Simulation summary

reaction Al(CH3CH(CH2)CH3)(CH3CH(CH3)O)* → Al(CH3CH(CH3)O)* + CH3CH(CH2)CH3* on Al-terminated γ-TiAl(110) / RPBE//rev-vdW-DF2 / E$_a$ from the adsorbed reactant 0.89 eV
the reaction TiHN* → TiN* + H* on N/Ti-terminated TiN(100) / optB88-vdW//rev-vdW-DF2 (remark: the same calculation in rev-vdW-DF2 missed its lab check) / E$_a$ from the adsorbed reactant 1.38 eV
surface reaction SiClN(CH$_3$)$_2$_ads → N(CH$_3$)$_2$_ads + SiCl_ads at the Co/Si-terminated (100) surface of CoSi / r2SCAN+rVV10//rev-vdW-DF2 (remark: the same calculation in rev-vdW-DF2 missed its lab check; the slab's lower magnetic state isn't used) / E$_a$ from the adsorbed reactant 1.26 eV
MoF$_2$(a) → MoF(a) + F(a) on the Mo(110) surface with a preadsorbed carbon density of 10.7 atoms/nm², slab cell with a surface area of 1.12 nm² / r2SCAN+rVV10//rev-vdW-DF2 (remark: the same calculation in rev-vdW-DF2 missed its lab check on clean surfaces' barriers; the surface itself rearranges; the layer rearranges into a higher form than its reference, and a lower one may exist; the layer has a lower arrangement that the search missed; may include a further rebuilding of the surface; the saddle is mainly another motion than the bond's breaking) / E$_a$ from the adsorbed reactant 0.52 eV
surface reaction Al(CH$_3$)Cl$_2$_ads → Al(CH$_3$)Cl_ads + Cl_ads on IrAl(110), Al/Ir termination / optB88-vdW//rev-vdW-DF2 (remark: the same calculation in rev-vdW-DF2 missed its lab check) / E$_a$ from the adsorbed reactant 0.31 eV / TS energy vs. gas-phase reactant -1.63 eV
the reaction Al(CH3CH(CH3)O)(N(CH3)2)2* → Al(N(CH3)2)2* + CH3CH(CH3)O* on Al-terminated Al3Ti(110) / rev-vdW-DF2 (remark: this method missed its lab check) / E$_a$ from the adsorbed reactant 0.68 eV / TS energy vs. gas-phase reactant -2.34 eV
loss of one O atom from adsorbed HCOOH to the W(110) surface, leaving CHOH* and O* / RPBE//rev-vdW-DF2 / E$_a$ from the adsorbed reactant 0.35 eV / TS energy vs. gas-phase reactant -0.43 eV
elementary step cyclo[C(CCH$_2$)CHCHCHCH]* ⟶ cyclo[C(CCH$_2$)CCHCHCH]* + H* on the Ru/Si-terminated (110) facet of RuSi in the CsCl structure / r2SCAN+rVV10//rev-vdW-DF2 (remark: the same calculation in rev-vdW-DF2 missed its lab check; the barrier may be too low, as DFT didn't follow the whole path) / E$_a$ from the adsorbed reactant 1.05 eV / TS energy vs. gas-phase reactant -1.84 eV
surface reaction Rh(CH$_3$C(CH$_2$)CH$_3$)F$_5$(ads) → RhF$_5$(ads) + CH$_3$C(CH$_2$)CH$_3$(ads) on RhAl(110) with mixed Al/Rh termination / optB88-vdW//rev-vdW-DF2 (remark: the same calculation in rev-vdW-DF2 missed its lab check; only an estimate, as no saddle converged) / E$_a$ from the adsorbed reactant 0.38 eV
splitting of chemisorbed CHOH into adsorbed COH and a hydrogen adatom on Si-terminated TaSi$_2$(10$\bar{1}$2) / r2SCAN+rVV10//rev-vdW-DF2 (remark: the same calculation in rev-vdW-DF2 missed its lab check; the surface itself rearranges) / E$_a$ from the adsorbed reactant 0.81 eV
dissociation of adsorbed cyclo[C(CH$_2$CH$_3$)CH$_2$CH$_2$CH$_2$CH] into cyclo[C(CH$_2$CH$_3$)CH$_2$CH$_2$CHCH]* and H* on Ir(211) / rev-vdW-DF2 (remark: this method missed its lab check) / E$_a$ from the adsorbed reactant 0.26 eV / TS energy vs. gas-phase reactant -2.09 eV
cyclo[C(C)CCHC(CC)CHCH]_ad → CCHC(CC)CHCHCC_ad on the (0001) surface of Ru / RPBE//rev-vdW-DF2 / E$_a$ from the adsorbed reactant 0.83 eV
cyclo[CH$_2$CH$_2$CHCHCH$_2$CHCHCH]* → cyclo[CH$_2$CHCHCHCH$_2$CHCHCH]* + H* on Al-terminated θ-CuAl$_2$(001) / r2SCAN+rVV10//rev-vdW-DF2 (remark: the same calculation in rev-vdW-DF2 missed its lab check) / E$_a$ from the adsorbed reactant 1.37 eV
SiClCH3* → SiCH3* + Cl* on the Si-terminated tetragonal WSi2(112) surface / rev-vdW-DF2 (remark: this method missed its lab check) / E$_a$ from the adsorbed reactant 0.30 eV
elementary step SiHN(C(CH$_3$)(NCH$_3$))(CH$_3$)* → SiH* + Me-amd* on the silicon-terminated (111) surface of NiSi$_2$, Me-amd: N,N'-dimethylacetamidinate / optB88-vdW//rev-vdW-DF2 (remark: the same calculation in rev-vdW-DF2 missed its lab check; the barrier may be too low, as DFT didn't follow the whole path) / E$_a$ from the adsorbed reactant 0.67 eV
loss of one H atom from adsorbed CH$_2$CN to the Cu(111) surface, leaving CHCN* and H* / RPBE//rev-vdW-DF2 / E$_a$ from the adsorbed reactant 1.65 eV